First-principles data

Mo adatom at a close-packed step on Mo(110) with Co at alternate step-edge sites
functional: transition-state theory on RPBE with PBEsol's prefactor
remark: the same calculation in r2SCAN+rVV10 missed its lab check on barriers; the added element's arrangement is assumed
terrace diffusion hop rate per path at 25 °C: 20 s⁻¹
terrace diffusion hop rate per path at 100 °C: 3300 s⁻¹
terrace diffusion hop rate per path at 250 °C: 1.1e+06 s⁻¹
terrace diffusion hop rate per path at 400 °C: 2.8e+07 s⁻¹

rutile-phase TiO2, (001) film clamped to the lattice of SnO2, space group I-4, the ideal rutile cell's axes a ≤ b, single domain at 0 K and fixed strain
functional: r²SCAN+rVV10 with PBEsol's Born charges and ε∞
remark: this method missed its lab check; undoped rutile TiO2 comes out much too soft
effective dielectric constant perpendicular to the film plane over a ±1 MV/cm field range: 171
through-thickness polarization induced by a 1 MV/cm field: 15.02 μC/cm2
out-of-plane energy storage density at 1 MV/cm: 7.63 J/cm³

amorphous Al2O3 with 7.2 OH per nm², reaction C4H12NOSi* + H2O → C4H13NOSi + OH* at a full inhibitor layer of bis(dimethylamino)dimethylsilane (bound by SiMe2(NMe2)2 + H* → SiC4H12N* + C2H7N; 1.8 per nm²), 1.11 nm² cell
functional: r²SCAN+rVV10
remark: one patch of a glass that a learned potential made; the slab has a lower form
final-state (FS) bond length of the new O–Al bond: 1.79 Å

the reaction HCl* + O* → OH* + Cl* on Ni/Si-terminated NiSi(111)
functional: rev-vdW-DF2
length of the breaking Cl-H bond in the transition state: 1.43 Å
transition-state H–O distance for the bond being formed: 1.38 Å
ν_imag of the transition state (magnitude, slab frozen): 145 cm^-1
transition-state net Bader charge of the adsorbate: -1.59 e
E_ZPE(TS) − E_ZPE(IS): -0.01 eV

wurtzite Al0.67Sc0.33N with Ga on 8.33% of the cation sites, (0001) film at +3% biaxial strain, one quasi-random Al28Sc16Ga4N48 cell, lowest unconstrained path found for polarization reversal in 48 formula units
functional: r²SCAN+rVV10
remark: not checked against measurements
energy barrier for polarization reversal: 46.1 meV per formula unit

4H-SiC, Zn_C, 4H, C(h) site, neutral charge state, 2 unpaired electrons, defect concentration 1×10²⁰ cm⁻³
functional: r²SCAN + T-matrix and Boltzmann transport
remark: this method missed its lab check; leaves out scattering by the defect's spin or reorientation
mean defect-induced phonon scattering rate at 2 THz: 2.4 ns⁻¹
mean defect-induced phonon scattering rate at 3 THz: 29 ns⁻¹
mean defect-induced phonon scattering rate at 4 THz: 550 ns⁻¹
mean defect-induced phonon scattering rate at 6 THz: 310 ns⁻¹
mean defect-induced phonon scattering rate at 8 THz: 180 ns⁻¹
mean defect-induced phonon scattering rate at 12 THz: 150 ns⁻¹

F/a-HfO2 at 6.7 F atoms nm⁻², surface Hf atom (bonded to 3 O and 3 F, and to O of the adsorbate; 2.5 Å below the adsorbate-free surface's top heavy atom) beside reacted acetic acid (split into C2H3O2 (on Hf) and H (on O)), θ = 0.84 nm⁻²
functional: r²SCAN ΔSCF on r²SCAN+rVV10 geometries
remark: its lab check passed, but had no case like this; one small patch, and a learned potential made the glass; the surface is metastable, as it has a lower form; its calibration, in a metal, may not carry over; other products may be lower; less sure for a transition metal in a compound
Hf 4f7/2 XPS binding energy referred to the vacuum level of the surface before adsorption and calibrated to a single measured peak: 22.88 eV

β-Si3N4(0001) termination carrying 6.0 NH2 + 6.0 NH per nm², O atom (bonded to N of the surface; accepting 2 H bonds from N) of adsorbed atomic O, θ = 0.67 nm⁻²
functional: HSE06 ΔSCF on r²SCAN+rVV10 geometries
remark: its lab check passed, but had no case like this; at best metastable, as a reacted form is lower
O 1s XPS binding energy referred to the vacuum level of the surface before adsorption and calibrated to a single measured peak: 534.52 eV

amorphous Si2N2O with 1.7 NH2, 3.4 OH and 3.4 NH per nm², PCl3 adsorbed, 1.18 nm² cell
functional: transition-state theory on rev-vdW-DF2//r²SCAN+rVV10
remark: not checked against measurements; one patch of a glass that a learned potential made; the slab has a lower form
Arrhenius desorption activation energy of the intact molecule at 250 °C: 0.40 eV
base-10 logarithm of the rate constant for desorption of the intact molecule in s⁻¹ at 150 °C: 11.4
base-10 logarithm of the rate constant for desorption of the intact molecule in s⁻¹ at 250 °C: 12.3
base-10 logarithm of the rate constant for desorption of the intact molecule in s⁻¹ at 350 °C: 12.9

oxygen vacancy (V_O) close to the interface between amorphous HfO2 and amorphous InGa3Zn2O8, at a depth of 5.0 Å in amorphous InGa3Zn2O8 from interface 1, with 2 Ga and 1 Zn nearest neighbors
functional: TASK
remark: one site in one model; one charge is only metastable; includes a wider rearrangement of the stack; a lower structure may be missing; the same calculation in HSE06 missed its lab check
trap energy ET − EV for the +2/+1 transition, with respect to the a-InGa3Zn2O8 valence band: 4.01 eV

p(2×2) asymmetric-dimer structure of clean Ge(100), reaction Ge2H6 → GeH3* + GeH3*, 1.28 nm² supercell, gas pressure 10 Pa
functional: transition-state theory on r²SCAN+rVV10
remark: this method missed its lab check on sticking probabilities; a lower path may exist; with estimated vibrations
log10 of the attempt frequency for reaction from the adsorbed state in s⁻¹ at 250 °C: 14.2
log k (base 10, k in s⁻¹) for the surface reaction from the adsorbed state at 250 °C: 5.3

bare (111)-oriented copper surface, ordered monolayer of the phosphonic acid C6H6F9O3P (R-PO(OH)2 → RPO3H* + ½ H2, R = 1H,1H,2H,2H-perfluorohexyl), molecules packed at 2.6 per nm², 1 to a cell
functional: BEEF-vdW on rev-vdW-DF2 geometries
remark: this kind of calculation missed its lab check; such changes were mostly too negative
WF shift vs. uncoated substrate: -0.58 eV